Simulation summary

In8N7Sb (P-4m2, #115) by DFT-PBEsol => Voigt–Reuss–Hill shear modulus 40.23 GPa, E_Hill 107.7 GPa, single-crystal elastic constant C11 172.8 GPa, single-crystal elastic constant C12 66.93 GPa, single-crystal elastic constant C13 94.76 GPa, single-crystal elastic constant C33 139.3 GPa